Simulation summary

| formula | space group | case | functional | remark | result |
|---|---|---|---|---|---|
| MoSSe | Pmmn | nanosheet, 4 layers thick | r2SCAN+D3(BJ)-ATM | - | ionization potential 5.34 eV |
| Al6Ag2AsP3Te4 | Fmm2 | - | PET-OMat-S (machine-learned potential) | - | transverse speed of sound in a polycrystal 2.351 km/s; elastic Debye temperature 264.4 K |
| Nb3S4 | P-3m1 | - | r2SCAN+D3(BJ)-ATM+SOC | - | energy of formation -1.32 eV per atom |
| TaNb2Co9 | R-3m | (0001) surface, 6.2 Å film | PBEsol+DMFT | - | largest lasting moment of a d shell in the paramagnet 0.487 μB; largest instantaneous moment of a d shell 1.769 μB; mass enhancement of the quasiparticles 1.736 |
| Zr3CuAl3Ge2 (zirconium copper aluminum germanide) | P-62m | - | vdW-DF3-opt2 | - | density of states within about 0.4 eV of the Fermi level 0.375 states/eV per atom |
| Mg-Zn-Ga compound Mg10Zn3Ga3 | P-62m | neutral Zn vacancy, 32-atom supercell, referenced to the pure elements | DFT-PBEsol | - | defect formation energy 0.50 eV |
| In7As3Sb4 | Cm | - | DFT (r2SCAN) | - | lattice constant a 7.803 Å; lattice constant b 4.505 Å; lattice constant c 25.86 Å |
| ScZnRhO4 (scandium zinc rhodium oxide) | Imma | Pb incorporated on the Rh sublattice, 1 in every 4 substituted | DFT (r2SCAN) | doubtful: the moment doesn't fit the electron count, so bands are partly filled on this k-mesh | net spin moment of the cell 0.875 μB; largest spin moment on one atom 0.147 μB |
| Hf3SnS8 (hafnium tin sulfide) | P2/m | nanosheet, 2 layers thick | r2SCAN+rVV10 | - | electron affinity 5.66 eV |
| Ti-Pd compound TiPd2 | I4/mmm | Cu incorporated on the Ti sublattice, 1 in every 9 substituted | hybrid DFT (HSE06) | - | substitution energy 1.93 eV |
| Nb-W-Rh compound Nb14WRh | Cmmm | neutral Nb vacancy (site 2 of 6), 32-atom supercell, referenced to the pure elements | DFT-PBEsol | - | defect formation energy 3.03 eV |
| Ta3Ru | Fm-3m | - | r2SCAN+SOC | doubtful: it includes the strain energy of another functional's geometry | energy of formation -0.24 eV per atom |
| Ti4SnTe8 | I-4m2 | - | hybrid DFT (HSE06) | - | density of states within about 0.4 eV of the Fermi level 0.277 states/eV per atom; spin polarisation near the Fermi level 82.71 %; largest spin moment on one atom 0.982 μB |
| BaSr4SnS6 (barium strontium tin sulfide) | C2/m | - | PET-MAD-S 1.6 (machine-learned potential) | - | energy of formation -2.13 eV per atom |
| Al4In3As4Sb3 | Cm | Mg incorporated on the Al sublattice (site 4 of 4), 1 in every 12 substituted | DFT (r2SCAN) | - | theoretical gap between filled and empty levels 0.000 eV |
| Fe-Co compound Fe7Co | R-3m | - | DFT (r2SCAN) | - | density of states within about 0.4 eV of the Fermi level 0.616 states/eV per atom; spin polarisation near the Fermi level -54.58 %; largest spin moment on one atom 2.870 μB |
| La2AgSi2 (lanthanum silver silicide) | P4/mbm | neutral Ag-on-Si antisite defect, 30-atom supercell, referenced to the pure elements | DFT-PBEsol | - | defect formation energy 1.16 eV |
| Ti3CoS6 (titanium cobalt sulfide) | R-3 | neutral Ti vacancy (site 1 of 2), simulation box of 30 atoms | r2SCAN+rVV10 | doubtful: the cells may be in different spin or electronic states, so their differences needn't come from the stated change | density of states within about 0.4 eV of the Fermi level 0.393 states/eV per atom |
| strontium orthosilicate | Fddd | - | vdW-DF-cx | - | mean electron mass 0.42 electron masses |
| CoZrBC | P4/nmm | (100) face, thickness t = 10.1 Å | DFT-PBEsol | - | surface energy 3.16 J/m² |
| Cu2CoBr4 (copper cobalt bromide) | I-42m | (101) face, thickness t = 14.8 Å | r2SCAN+rVV10 | - | surface energy 0.25 J/m² |
| Zr-Co-Sn compound Zr2Co2Sn | - | (100)-cut slab, thickness: approx. 11 Å, indexing: ordered cell, substitution: Mn for outermost Co | hybrid DFT (HSE06) | - | net moment 0.67 μB per atom |
| SrRuAlO6 (strontium ruthenium aluminum oxide) | P312 | neutral O vacancy, simulation box of 27 atoms | DFT-PBEsol | - | density of states within about 0.4 eV of the Fermi level 0.372 states/eV per atom; spin polarisation near the Fermi level 43.89 %; net spin moment of the cell 4.96 μB; largest spin moment on one atom 0.849 μB |
| NbRu3 | - | (0001) film, about 9 Å thick, with Cu for the outermost Ru | hybrid DFT (HSE06) | - | density of states within about 0.2 eV of the Fermi level 0.569 states/eV per atom |
| InGa4As2Sb3 | R3m | Se substituting for Sb (site 3 of 3), 1 in 9 | DFT (r2SCAN) | - | lattice constant a 4.267 Å; lattice constant c 52.34 Å; mean distance from the doped site to its 4 nearest neighbours 2.651 Å; change in volume per atom -0.120 % |
| SnZn4GeO8 | C2/m | neutral O vacancy (next to 1 Sn and 3 Zn), 28-atom supercell, referenced to the pure elements | DFT (LDA) | doubtful: it includes the strain energy of another functional's geometry | defect formation energy 4.13 eV |
| Ti8C4N3O | R-3m | neutral Ti vacancy (next to 3 C and 3 N), 32-atom supercell, referenced to the pure elements | DFT-PBEsol | - | defect formation energy 6.39 eV |
| Ta2NbWC2 | P3m1 | neutral Nb-on-W antisite, 24-atom cell, from the pure elements | DFT-PBEsol | - | defect formation energy -0.72 eV |
| La-Ta-Ru compound LaTa2Ru3 | P4/mmm | (110) face, thickness t = 6.6 Å | PET-OMAD-S (machine-learned potential) | - | surface energy 2.00 J/m² |
| Cs2HgBr (cesium mercury bromide) | Cmcm | - | PET-MAD-S 1.6 (machine-learned potential) | - | lowest optical phonon at the zone centre (negative if imaginary) 15.18 cm⁻¹ |
| Li2MnF5 (lithium manganese fluoride) | C2/c | neutral F vacancy (next to 2 Li and 2 Mn), simulation box of 32 atoms | DFT (r2SCAN) | - | mean outward shift of the defect site's first shell of neighbours 0.183 Å; largest shift of a host atom 0.258 Å |
| Ni5Sn | Cmmm | (100) surface, 3.7 Å film | hybrid DFT (HSE06) | doubtful | work function 4.38 eV |